formula & space group & case & method & remark & result & expt. \\
\hline
ordered Mg0.5Hg0.25Zn0.25Se & Cm & - & MACE-MPA-0 (machine-learned potential) & - & cell volume per atom 27.2 Å³/atom & - \\
MnNi5P & P4/mmm & neutral Ni-on-P antisite, 28-atom cell, from the pure elements & DFT (r2SCAN) & - & E_form 3.73 eV & - \\
NiCaSiGe2 & I4mm & - & DFT (LDA) & - & DOS within ~0.2 eV of E_F 0.329 states/eV per atom & - \\
BiSn3Pd12 & P4/mmm & neutral Pd interstitial (Pd_i), calculated in a cell of 32 atoms & r2SCAN+SOC & - & DOS within ~0.4 eV of E_F 0.304 states/eV per atom & - \\
Y3Ir2AgIn3 & P-62m & (10-10) surface, 13.1 Å film & optB88-vdW & - & workfunction 3.10 eV & - \\
Ca2Ge3O8(1 1 0) slab & C2/m & 10.3 Å thick & DFT (LDA) & doubtful: it includes the strain energy of another functional's geometry & γ_surf 1.33 J/m2 & - \\
NiCo & P-6m2 & - & DFT-PBEsol & - & DOS within ~0.4 eV of E_F 1.127 states/eV per atom; spin polarisation in the vicinity of the Fermi level -68.37 %; largest single-site spin moment (m_max) 1.644 μ_B; E_MCA (positive: easy axis, negative: easy plane) 0.082 meV/atom; MAE density (easy axis if positive) 1.273 MJ/m³; m_L (most magnetic element) 0.063 μ_B & Co0.5Ni0.5 (alloy, Fm-3m): magnetic anisotropy constant -0.0108 MJ/m³ (293 K, K1; composition in %); NiCo (Fm-3m): ordered moment 1.8 μB (for Co, neutron diffraction) \\
Sc3BiC & R-3m & - & PET-OMat-S (machine-learned potential) & - & cell volume per atom 19.2 Å³/atom & - \\
La2BaO2(1 0 1) slab & I4/mmm & 8.1 Å thick & DFT-PBEsol & - & workfunction 2.30 eV & - \\
ordered Mg0.75Zn0.25O(1 0 0) slab & P4/nmm & 4.5 Å thick & rVV10 & doubtful: it includes the strain energy of another functional's geometry & γ_surf 2.30 J/m2 & - \\
CuPd3Pt2(1 1 0) slab & P4/mmm & 3.9 Å thick & vdW-DF3-opt2 & - & workfunction 5.59 eV & - \\
GaCdSbSe & R3m & S substituting for Sb (S_Sb), 1/13 substitution & DFT (r2SCAN) & doubtful & ΔE_sub 0.00 eV & - \\
Nb2Mn3Ge & R-3m & - & DFT (r2SCAN) & doubtful & K_0 142 GPa & - \\
Al4RhIr2Ca & R-3m & Ru substituting for Ir (Ru_Ir), Ru doping level: 25% & DFT-PBEsol & - & DOS within ~0.4 eV of E_F 0.275 states/eV per atom & - \\
NiHf4Ge4(1 1 0) slab & C2/m & 3.5 Å thick & DFT (r2SCAN) & - & γ_surf 2.04 J/m2 & - \\
Nb12TaSb3 & Pmmm & neutral Sb on the Nb site (Sb_Nb) (site 2 of 5), 32-atom cell, chemical potentials of the pure elements & PET-OMat-S (machine-learned potential) & - & E_form 1.24 eV & - \\
SnHfS3Te & Cm & neutral Hf vacancy (V_Hf) (4-fold site), 24-atom cell, chemical potentials of the pure elements & SevenNet-0 (machine-learned potential) & doubtful: it includes the strain energy of another functional's geometry & E_form 5.06 eV & - \\
RhSc2GeSi & C2/m & neutral Sc vacancy (V_Sc) (6-fold site), 30-atom cell, chemical potentials of the pure elements & DFT-PBEsol & - & E_form 3.37 eV & - \\
Cu4AuZr & F-43m & neutral Cu on the Zr site (Cu_Zr), 24-atom cell, chemical potentials of the pure elements & DFT (r2SCAN) & - & E_form 2.50 eV & - \\
Ce2S3 & - & (001)-oriented film, roughly 8 angstroms thick & DFT (r2SCAN) & - & valence band maximum below the vacuum level 3.77 eV & - \\
Sc2SbTe & R-3m & Mo substituting for Sc (Mo_Sc), 1/14 substitution & DFT (LDA) & doubtful: it includes the strain energy of another functional's geometry & ΔE_sub 4.14 eV & - \\
Zn2Au4ScMg & R-3m & neutral Au on the Zn site (Au_Zn), calculated in a cell of 32 atoms & DFT (r2SCAN) & - & average outward displacement of the defect's nearest neighbors 0.107 Å; largest host-atom relaxation distance 0.320 Å & - \\
Ti2HfMgO7 & C2 & neutral Ti vacancy (V_Ti), 33-atom cell, chemical potentials of the pure elements & DFT (r2SCAN) & - & E_form 16.21 eV & - \\
Ti6MoCu & I4/mmm & - & hybrid DFT (HSE06) & doubtful: it includes the strain energy of another functional's geometry & formation energy 0.01 eV/atom & - \\
TaYN2(11-20) slab & P6_3/mmc & 4.7 Å thick & PET-MAD-S 1.6 (machine-learned potential) & - & γ_surf 2.48 J/m2 & - \\
NbTi2C2N & I4mm & - & DFT (r2SCAN) & - & cell volume per atom 10.3 Å³/atom & - \\
Ga5N3P2 & R3m & neutral Ga vacancy (site 2 of 5), 30-atom cell, from the pure elements & DFT (LDA) & doubtful: it includes the strain energy of another functional's geometry & E_form 4.91 eV & - \\
Zr4AlAs & P4/mcc & neutral Zr vacancy, 24-atom cell, from the pure elements & DFT (LDA) & doubtful: it includes the strain energy of another functional's geometry & E_form 3.86 eV & - \\
Cu2NaH2Se2O10 & C2/m & - & PBEsol+SOC & - & largest single-site spin moment (m_max) 0.275 μ_B; maximum absolute site-resolved orbital moment m_orb 0.015 μ_B & - \\
In5PdCa & P4/mmm & neutral In on the Ca site (In_Ca), calculated in a cell of 28 atoms & hybrid DFT (HSE06) & - & DOS within ~0.4 eV of E_F 0.330 states/eV per atom & - \\
Sn2Pb3SeTe4(1 0 0) slab & Imm2 & 4.5 Å thick & r2SCAN+rVV10 & - & CBM depth below vacuum 3.53 eV & - \\
NiNbSi & Imma & neutral Nb vacancy (V_Nb), calculated in a cell of 36 atoms & r2SCAN+rVV10 & - & DOS within ~0.4 eV of E_F 0.612 states/eV per atom & - \\